At the HSE06 level, CsRbKIrBr6 (F-43m) (remark: doubtful: the cell and its end members may not have kept one structure) shows a ΔE_mix vs. Fm-3m Cs2KIrBr6 and Fm-3m Rb2KIrBr6 of 0.360 meV/atom.